DFT results

Compound, Symmetry, Functional, Calculated band gap [eV]
K2MgBrClI2, Immm, LDA, 3.45
tetragonal IrLa₂Ca₂, P4/mmm, optB88-vdW, 0.00
trigonal Pb₂Cd₂SSe₃, P3m1, M05-2X, 3.75
tetragonal TaYGe, P4/nmm, HSE06, 0.00